Simulation summary

With r2SCAN+rVV10, we obtain for K2Li2NpTe4 (#12) a magnitude of the Np spin magnetic moment with spin-orbit coupling of 3.11 μ_B.

Calculations on BiMnNbO5 (#2) with r2SCAN+U yield a magnitude of the Mn spin magnetic moment with spin-orbit coupling of 4.19 μ_B.

With r2SCAN, we obtain for Ta2CrCo3 (#166) a magnitude of the Cr spin magnetic moment with spin-orbit coupling of 1.62 μ_B, a magnitude of the Co spin magnetic moment with spin-orbit coupling of 1.41 μ_B and a net spin moment with SOC of 5.28 μB per formula unit.

With r2SCAN, we obtain for Ba4YPu3O12 (#229) a magnitude of the Pu spin magnetic moment with spin-orbit coupling of 3.11 μ_B.

Calculations on PaUTi2O8 (#1) with r2SCAN+U yield a magnitude of the U spin magnetic moment with spin-orbit coupling of 1.54 μ_B.

With r2SCAN, we obtain for Ta3Fe (#223) a magnitude of the Fe spin magnetic moment with spin-orbit coupling of 2.31 μ_B.

With r2SCAN+rVV10, we obtain for YPuI6 (C2) a magnitude of the Pu spin magnetic moment with spin-orbit coupling of 4.74 μ_B and a net spin moment with SOC of 4.86 μB per formula unit.

With r2SCAN+U, we obtain for PuPoO4 (I41/amd) a magnitude of the Pu spin magnetic moment with spin-orbit coupling of 3.49 μ_B and a net spin moment with SOC of 3.85 μB per formula unit.

With r2SCAN+rVV10, we obtain for TaV2Te6 (#12) a magnitude of the V spin magnetic moment with spin-orbit coupling of 1.79 μ_B and a net spin moment with SOC of 3.46 μB per formula unit.

With r2SCAN+rVV10, we obtain for PaPo2 (#71) a magnitude of the Pa spin magnetic moment with spin-orbit coupling of 1.10 μ_B.

With r2SCAN, we obtain for WMoCr2 (P4/mmm) a magnitude of the W spin magnetic moment with spin-orbit coupling of 0.20 μ_B, a magnitude of the Mo spin magnetic moment with spin-orbit coupling of 0.27 μ_B, a magnitude of the Cr spin magnetic moment with spin-orbit coupling of 0.43 μ_B and a net spin moment with SOC of 0.28 μB per formula unit.

Calculations on CsAgPu2S4 (#63) with r2SCAN+rVV10 yield a magnitude of the Pu spin magnetic moment with spin-orbit coupling of 4.58 μ_B and a net spin moment with SOC of 9.72 μB per formula unit.

With r2SCAN, we obtain for LaPuCd2Sb2O2 (#99) a magnitude of the Pu spin magnetic moment with spin-orbit coupling of 4.23 μ_B.

Calculations on Tl2AgHgCl6 (#12) with r2SCAN+rVV10 yield a magnitude of the Ag spin magnetic moment with spin-orbit coupling of 0.34 μ_B.

Calculations on Na2CuSnSe4 (#82) with r2SCAN+rVV10 yield a magnitude of the Cu spin magnetic moment with spin-orbit coupling of 0.37 μ_B and a net spin moment with SOC of 0.99 μB per formula unit.

With r2SCAN, we obtain for Gd2H4Te (#166) a magnitude of the Gd spin magnetic moment with spin-orbit coupling of 6.84 μ_B.

With r2SCAN, we obtain for Y2TiTaSi2 (P-4m2) a magnitude of the Y spin magnetic moment with spin-orbit coupling of 0.16 μ_B.

Calculations on La4FeSb2Se10 (#57) with r2SCAN+rVV10 yield a magnitude of the Fe spin magnetic moment with spin-orbit coupling of 3.23 μ_B.

Calculations on Ti6CrSb2 (#189) with r2SCAN yield a magnitude of the Cr spin magnetic moment with spin-orbit coupling of 1.81 μ_B.

With r2SCAN+rVV10, we obtain for Cs5Am2S4AtCl8 (#71) a magnitude of the Am spin magnetic moment with spin-orbit coupling of 5.31 μ_B and a magnitude of the S spin magnetic moment with spin-orbit coupling of 0.16 μ_B.

Calculations on Cu3ReBr2F6 (#12) with r2SCAN yield a magnitude of the Re spin magnetic moment with spin-orbit coupling of 1.27 μ_B and a net spin moment with SOC of 1.95 μB per formula unit.

With r2SCAN+U, we obtain for Ba4CoTa10O30 (#44) a magnitude of the Co spin magnetic moment with spin-orbit coupling of 2.63 μ_B and a net spin moment with SOC of 3.00 μB per formula unit.

Calculations on Ni3Pt4Si (#139) with r2SCAN yield a magnitude of the Pt spin magnetic moment with spin-orbit coupling of 0.18 μ_B and a net spin moment with SOC of 2.84 μB per formula unit.

With r2SCAN+U, we obtain for Ac2CoFeO6 (#123) a magnitude of the Co spin magnetic moment with spin-orbit coupling of 0.21 μ_B and a magnitude of the Fe spin magnetic moment with spin-orbit coupling of 3.89 μ_B.

Calculations on Gd2HgC2 (#15) with r2SCAN yield a magnitude of the Gd spin magnetic moment with spin-orbit coupling of 6.90 μ_B.

With r2SCAN, we obtain for Na3Pu2TiS6 (#12) a magnitude of the Pu spin magnetic moment with spin-orbit coupling of 4.51 μ_B, a magnitude of the Ti spin magnetic moment with spin-orbit coupling of 0.89 μ_B and a net spin moment with SOC of 10.69 μB per formula unit.

Calculations on MnGe2Te4 (#166) with r2SCAN+rVV10 yield a magnitude of the Mn spin magnetic moment with spin-orbit coupling of 3.92 μ_B.

Calculations on Ba4CaHf3O12 (#229) with r2SCAN yield a magnitude of the O spin magnetic moment with spin-orbit coupling of 0.17 μ_B and a net spin moment with SOC of 1.99 μB per formula unit.

Calculations on Cs5Np2F12 (#2) with r2SCAN+U yield a magnitude of the Np spin magnetic moment with spin-orbit coupling of 2.91 μ_B and a net spin moment with SOC of 6.73 μB per formula unit.

Calculations on KLi3Np2S6 (#12) with r2SCAN yield a magnitude of the Np spin magnetic moment with spin-orbit coupling of 2.69 μ_B.

With r2SCAN, we obtain for CrPd12Te3 (#123) a magnitude of the Cr spin magnetic moment with spin-orbit coupling of 3.52 μ_B.

Calculations on Rb3Hg2NiF9 (#164) with r2SCAN+U yield a magnitude of the Ni spin magnetic moment with spin-orbit coupling of 1.73 μ_B.